{"compound": "Zr₃PdCu₂Al₃", "space_group": "P31m", "system": "neutral zirconium antisite on the aluminum site, supercell size: 27 atoms", "method": "DFT-PBEsol", "DOS near E_F (about ±0.4 eV) [states/eV per atom]": 0.632}
{"compound": "ZrTi₃C₂", "space_group": "P3̄m1", "system": "neutral titanium vacancy, 36-site supercell, all Δμ = 0 relative to the elemental phases", "method": "DFT-r2SCAN", "E_f [eV]": 4.4}
{"compound": "(101) Ti₃MoCo₂ surface", "space_group": "P4/mmm", "system": "d_slab = 5.7 Å", "method": "DFT-r2SCAN", "⟨d_NN⟩ [Å]": 2.437, "slab thickness d between the centres of the outermost atoms [Å]": 4.516, "shortest interatomic distance d_min [Å]": 2.368}
{"compound": "CaPd2PAs", "space_group": "I4mm", "system": "(100) surface, 4.2 Å film", "method": "WC", "DOS near E_F (about ±0.2 eV) [states/eV per atom]": 0.352}
{"compound": "Cu₃SnSb", "space_group": "P2₁/m", "method": "DFT-r2SCAN", "V/N [Å3/atom]": 17}
{"compound": "(112̄0) CoPdNi₃ surface", "space_group": "R3m", "system": "d_slab = 5.1 Å", "method": "DFT (LDA)", "magnetization M [Bohr magnetons per atom]": 0.9}
{"compound": "Sr₆SeTe₅", "space_group": "C2/m", "method": "GW (G0W0@PBEsol)", "calculated electronic band gap [eV]": 2.7}
{"compound": "(110) Ti₂MnIn surface", "space_group": "P4/mmm", "system": "d_slab = 6.4 Å", "method": "DFT-r2SCAN", "surface energy per unit area [J/m^2]": 1.9}